1. SnPtPd [P-62m, no. 189], Ag dopant on a Pt site (AgPt), on 1 of 9 sublattice sites: DFT (PBEsol) density of states within about 0.4 eV of the Fermi level 0.265 states/eV per atom
2. Nb4BaO6 [Cmmm, no. 65], P dopant on an O site (PO) (4-fold site), on 1 of 18 sublattice sites: r2SCAN meta-GGA density of states within about 0.4 eV of the Fermi level 0.268 states/eV per atom
3. Sn6CuAu2Ni3 [P-3m1, no. 164], neutral antisite Cu on the Sn sublattice (CuSn) (site 2 of 3), cell size N_atoms = 36: r2SCAN+rVV10 density of states within about 0.4 eV of the Fermi level 0.430 states/eV per atom
4. Cr [Pm-3n, no. 223], substitutional Cu dopant (CuCr) (12-fold site), on 1 of 32 sublattice sites: r2SCAN meta-GGA density of states within about 0.4 eV of the Fermi level 0.769 states/eV per atom
5. CoLa [P63/mmc, no. 194], Ir dopant on a Co site (IrCo), on 1 of 16 sublattice sites: DFT (PBEsol) density of states within about 0.4 eV of the Fermi level 0.825 states/eV per atom, spin polarisation near the Fermi level -6.37 %, largest spin moment on one atom 0.804 μB
6. Ca3ZnAl3Ge2 [P-62m], neutral Al-on-Ge antisite, 27-atom cell: OFR2 density of states within about 0.4 eV of the Fermi level 0.300 states/eV per atom
7. Pt2S2SeTe [Cm, no. 8], neutral antisite S on the Pt sublattice (SPt) (next to 3 S, 1 Se and 2 Te), cell size N_atoms = 36: r2SCAN+D3(BJ) density of states within about 0.4 eV of the Fermi level 0.195 states/eV per atom
8. Cu2Pt7Ca3 [C2/m, no. 12], neutral vacancy on the Ca sublattice (VCa) (16-fold site), cell size N_atoms = 36: DFT (PBEsol) density of states within about 0.4 eV of the Fermi level 0.531 states/eV per atom
9. Pt2IrTi [P4/mmm, no. 123], Au dopant on a Pt site (AuPt), on 1 of 16 sublattice sites: DFT (PBEsol) density of states within about 0.4 eV of the Fermi level 0.496 states/eV per atom
10. Al4Ta2Sc [I4/mmm, no. 139], W dopant on a Sc site (WSc), on 1 of 4 sublattice sites: DFT (PBEsol) density of states within about 0.4 eV of the Fermi level 0.458 states/eV per atom
11. La3CaSe4 [Pm-3m, no. 221], neutral interstitial Xe atom (Xe_i), cell size N_atoms = 32: r2SCAN+D3(BJ)-ATM density of states within about 0.4 eV of the Fermi level 0.475 states/eV per atom
12. CoZrGe [Pnma, no. 62]: HSEsol density of states within about 0.4 eV of the Fermi level 0.491 states/eV per atom
13. Ti2CO [I41/amd, no. 141]: DFT (PBEsol) density of states within about 0.4 eV of the Fermi level 0.381 states/eV per atom
14. orthorhombic CuLa2O4, Bi dopant on a Cu site (BiCu), on 1 of 4 sublattice sites: HSE06 hybrid DFT density of states within about 0.4 eV of the Fermi level 0.119 states/eV per atom
15. NbSr6O8 [Fm-3m, no. 225], neutral vacancy on the O sublattice (VO) (6-fold site), cell size N_atoms = 30: HSE06 hybrid DFT (remark: doubtful: the run may have ended in a false, metastable or unconverged electronic or spin state) density of states within about 0.4 eV of the Fermi level 0.342 states/eV per atom
16. MAX-phase GaTi2C, Ta dopant on a Ti site (TaTi), on 1 of 16 sublattice sites: DFT-LDA density of states within about 0.4 eV of the Fermi level 0.389 states/eV per atom
17. Sc3P2 [Pnma], As substituting for P (8-fold site), 6.25% As: DFT (PBEsol) density of states within about 0.4 eV of the Fermi level 0.758 states/eV per atom
18. Zn8Ca3Sr [P3m1, no. 156], neutral vacancy on the Zn sublattice (VZn) (site 1 of 4), cell size N_atoms = 36: DFT (PBEsol) density of states within about 0.4 eV of the Fermi level 0.504 states/eV per atom
19. Zr4N3 [C2/m], neutral H interstitial, 42-atom cell: HSE06 hybrid DFT density of states within about 0.4 eV of the Fermi level 0.306 states/eV per atom
20. Fe4VSc [F-43m, no. 216], neutral interstitial C atom (C_i), cell size N_atoms = 24: DFT (PBEsol) (remark: doubtful) density of states within about 0.4 eV of the Fermi level 1.111 states/eV per atom, spin polarisation near the Fermi level -11.72 %, net spin moment of the cell 17.62 μB, largest spin moment on one atom 1.692 μB
21. Nb2TaZr [P4/mmm, no. 123]: HSE06 hybrid DFT density of states within about 0.4 eV of the Fermi level 1.183 states/eV per atom, shear modulus (Hill average) 36.82 GPa, Young's modulus (Hill average) 101.8 GPa, elastic constant C11 218.2 GPa, elastic constant C12 105.3 GPa, elastic constant C13 117.8 GPa
22. Ge5Si4C [Imm2, no. 44]: HISS (remark: doubtful: the average over energy may be far from the value at the Fermi level itself, and can even change the other way) density of states within about 0.4 eV of the Fermi level 0.010 states/eV per atom
23. InRu3Ta2 [P4/mmm, no. 123]: HSE06 hybrid DFT density of states within about 0.4 eV of the Fermi level 0.613 states/eV per atom
24. Ru2CrV [P4/mmm, no. 123]: r2SCAN-L density of states within about 0.4 eV of the Fermi level 1.105 states/eV per atom, spin polarisation near the Fermi level 59.66 %, largest spin moment on one atom 2.543 μB, energy of mixing from VRu and CrRu in the Pm-3m structure -57.31 meV/atom
25. RuIr3Co3 [P63/m], neutral Ir vacancy, 28-atom cell: HISS density of states within about 0.4 eV of the Fermi level 0.349 states/eV per atom, spin polarisation near the Fermi level 6.95 %, largest spin moment on one atom 2.398 μB
26. CoCr3Nb2 [R-3m, no. 166], Fe dopant on a Co site (FeCo), on 1 of 4 sublattice sites: DFT (PBEsol) density of states within about 0.4 eV of the Fermi level 1.335 states/eV per atom, spin polarisation near the Fermi level 0.53 %, net spin moment of the cell 2.88 μB, largest spin moment on one atom 0.673 μB
27. GaPdRu2Sc4 [R-3m, no. 166], Ir dopant on a Ru site (IrRu), on 1 of 8 sublattice sites: r2SCAN+D3(BJ) density of states within about 0.4 eV of the Fermi level 0.459 states/eV per atom
28. AgZn3Cu2Y6 [I4mm, no. 107]: DFT (PBEsol) density of states within about 0.4 eV of the Fermi level 0.861 states/eV per atom, shear modulus (Hill average) 34.30 GPa, Young's modulus (Hill average) 88.77 GPa, highest zone-centre vibration of the computed cell 174.0 cm⁻¹, Poisson's ratio (Hill average) 0.294, longitudinal speed of sound in a polycrystal 4.344 km/s
29. Ta3V2N5 [P-6m2], neutral Ta vacancy (site 1 of 2), 40-atom cell: r2SCAN meta-GGA density of states within about 0.4 eV of the Fermi level 0.192 states/eV per atom
30. Al2Cu2PtRhTi2 [P-4m2, no. 115], neutral vacancy on the Cu sublattice (VCu) (site 2 of 2), cell size N_atoms = 32: DFT (PBEsol) density of states within about 0.4 eV of the Fermi level 0.612 states/eV per atom
31. Ni3PtGeSi3 [R3, no. 146], neutral vacancy on the Pt sublattice (VPt), cell size N_atoms = 32: HSE06 hybrid DFT density of states within about 0.4 eV of the Fermi level 0.296 states/eV per atom
32. In2Y6NO [Fm-3m, no. 225], neutral vacancy on the In sublattice (VIn), cell size N_atoms = 40: r2SCAN meta-GGA density of states within about 0.4 eV of the Fermi level 0.576 states/eV per atom